Relaxed structures from a DFT study of these cases:
- tricarbonyl(cycloheptatriene)molybdenum adsorbed on a full inhibitor layer of butanal (bound by butanal → C4H7O* + ½ H2; 4.0 per nm²) on bare W(110)
- the reaction Mo(cht)(CO)3 → Mo(cht)(CO)2* + CO* (Mo(cht)(CO)3 = tricarbonyl(cycloheptatriene)molybdenum) at a full inhibitor layer of butanal (bound by butanal → C4H7O* + ½ H2; 4.0 per nm²) on bare W(110)
- the reaction [C4H7O]* + Mo(cht)(CO)3 → [C4H7O]Mo(cht)(CO)2* + CO (Mo(cht)(CO)3 = tricarbonyl(cycloheptatriene)molybdenum) at a full inhibitor layer of butanal (bound by butanal → C4H7O* + ½ H2; 4.0 per nm²) on bare W(110)
- the reaction Mo(cht)(CO)3 → C10H7MoO3* + H* (by C-H scission; Mo(cht)(CO)3 = tricarbonyl(cycloheptatriene)molybdenum) at a full inhibitor layer of butanal (bound by butanal → C4H7O* + ½ H2; 4.0 per nm²) on bare W(110)
- tricarbonyl(cycloheptatriene)molybdenum adsorbed on a full inhibitor layer of butanal (bound by butanal → C4H7O* + ½ H2; 4.0 per nm²), less one molecule per cell, on bare W(110)
- the reaction Mo(cht)(CO)3 → Mo(cht)(CO)2* + CO* (Mo(cht)(CO)3 = tricarbonyl(cycloheptatriene)molybdenum) at a full inhibitor layer of butanal (bound by butanal → C4H7O* + ½ H2; 4.0 per nm²), less one molecule per cell, on bare W(110)
- the reaction [C4H7O]* + Mo(cht)(CO)3 → [C4H7O]Mo(cht)(CO)2* + CO (Mo(cht)(CO)3 = tricarbonyl(cycloheptatriene)molybdenum) at a full inhibitor layer of butanal (bound by butanal → C4H7O* + ½ H2; 4.0 per nm²), less one molecule per cell, on bare W(110)
- the reaction Mo(cht)(CO)3 → C10H7MoO3* + H* (by C-H scission; Mo(cht)(CO)3 = tricarbonyl(cycloheptatriene)molybdenum) at a full inhibitor layer of butanal (bound by butanal → C4H7O* + ½ H2; 4.0 per nm²), less one molecule per cell, on bare W(110)

They can include metastable forms and reference structures, such as a clean host or a free molecule. Learned potentials proposed many of the starting structures, and made any amorphous part.

A slab (C30H43MoO8W84), relaxed in r2SCAN+rVV10 with the first 42 atoms held:
166
Lattice="12.9382 0 0 -5.9863 11.47 0 0 0 27.5" pbc="T T F"
W 3.862 0.273 6
W 11.586 0.819 6
W 6.373 1.365 6
W 1.159 1.912 6
W 8.883 2.458 6
W 3.669 3.004 6
W -1.545 3.55 6
W 6.179 4.096 6
W 0.965 4.643 6
W 8.69 5.189 6
W 3.476 5.735 6
W -1.738 6.281 6
W 5.986 6.827 6
W 0.772 7.374 6
W 8.497 7.92 6
W 3.283 8.466 6
W -1.931 9.012 6
W 5.793 9.558 6
W 0.579 10.104 6
W -4.635 10.651 6
W 3.09 11.197 6
W 0 0 8.235
W 7.724 0.546 8.235
W 2.51 1.092 8.235
W 10.235 1.639 8.235
W 5.021 2.185 8.235
W -0.193 2.731 8.235
W 7.531 3.277 8.235
W 2.317 3.823 8.235
W 10.042 4.37 8.235
W 4.828 4.916 8.235
W -0.386 5.462 8.235
W 7.338 6.008 8.235
W 2.124 6.554 8.235
W -3.09 7.101 8.235
W 4.635 7.647 8.235
W -0.579 8.193 8.235
W 7.145 8.739 8.235
W 1.931 9.285 8.235
W -3.283 9.832 8.235
W 4.441 10.378 8.235
W -0.772 10.924 8.235
W 6.364 1.337 10.424
W 1.168 1.94 10.425
W -1.556 3.561 10.446
W 8.689 5.199 10.421
W 3.862 0.27 10.455
W 11.592 0.828 10.486
W 8.878 2.439 10.472
W 3.651 3.006 10.452
W 6.179 4.083 10.466
W 0.955 4.657 10.487
W 3.477 5.73 10.472
W -1.714 6.295 10.479
W 5.983 6.841 10.467
W 0.78 7.381 10.505
W 8.492 7.922 10.484
W 3.295 8.479 10.474
W -1.933 9.013 10.507
W 5.799 9.551 10.461
W 0.579 10.098 10.494
W -4.643 10.661 10.481
W 3.083 11.197 10.486
W 12.925 0.018 12.605
W 2.507 1.1 12.602
W 10.281 1.639 12.63
W 7.488 3.255 12.561
W 10.024 4.371 12.598
W 4.87 4.929 12.599
W -3.131 6.976 12.645
W 5.063 2.187 12.706
W -0.095 2.745 12.731
W 2.359 3.8 12.75
W -0.435 5.381 12.678
W 7.318 5.963 12.714
W 2.177 6.603 12.691
W 4.633 7.602 12.676
W 7.1 8.742 12.698
W 1.918 9.293 12.707
W 4.424 10.444 12.742
W -0.738 10.987 12.731
W 7.735 0.617 12.788
W -0.638 8.162 12.826
W -3.276 9.769 12.763
H -5.006 10.086 13.758
C -2.447 8.288 14.236
C 0.286 9.802 14.196
C -2.622 11.306 14.184
O 10.32 3.22 14.257
C 4.219 3.572 14.424
O -0.227 6.61 14.368
O 5.863 8.114 14.365
C 9.586 0.335 14.526
C -1.278 3.66 14.499
O 2.596 0.822 14.605
O 2.863 3.601 14.639
C 7.029 7.392 14.602
O 8.226 0.607 14.676
H 4.689 4.575 14.66
O -2.963 7.172 14.695
O 1.533 9.668 14.656
H 10.167 1.204 14.874
C 4.986 2.426 14.885
C -0.377 2.593 14.947
C 0.982 6.993 14.866
C 4.229 10.54 14.943
C 6.974 5.979 14.956
H -1.257 4.583 15.088
H 1.956 5.123 15.111
C 2.053 6.19 15.131
H 7.778 7.985 15.133
H 12.003 1.691 15.18
H 6.893 3.346 15.224
Mo -1.562 9.878 15.152
H 5.962 5.722 15.261
H 0.987 7.986 15.267
H 3.503 9.816 15.299
H 4.336 1.686 15.356
H 6.137 11.369 15.576
C 6.211 2.646 15.729
H 4.107 6.357 15.739
H 6.758 1.709 15.805
H 8.97 5.853 15.779
H 5.909 9.678 15.934
C 5.391 10.638 15.915
H 0.909 3.951 15.997
C 7.963 5.541 16.032
C 3.126 6.73 16.041
H 3.181 7.82 15.955
H 1.417 2.29 16.104
C 0.537 2.934 16.106
H 7.995 4.455 16.096
H -3.83 11.236 16.394
H -0.744 7.334 16.714
H -4.308 8.958 16.743
H 0.868 9.138 16.78
C -3.021 10.636 16.805
C -1.079 8.312 17.044
C -3.31 9.302 17.004
C -0.171 9.353 17.015
C -1.783 11.296 17.034
C 5.836 3.143 17.122
H 5.29 4.09 17.076
C -0.521 10.738 17.184
H 10.379 0.481 17.338
C 4.907 10.986 17.321
H 0.324 11.412 17.332
C -0.209 2.822 17.434
H -1.102 3.455 17.443
C 7.569 6.112 17.396
H 7.61 7.204 17.4
C 2.854 6.315 17.487
H -0.532 1.796 17.62
H 5.178 2.409 17.595
H 2.808 5.226 17.574
H 6.551 5.829 17.668
C -2.408 8.364 17.749
H 4.199 10.231 17.673
H 6.713 3.287 17.757
H 1.9 6.718 17.837
H -2.845 7.367 17.759
H 5.734 11.029 18.034
H 8.233 5.748 18.184
H 3.642 6.676 18.153
H 0.431 3.127 18.266
H -2.286 8.688 18.79
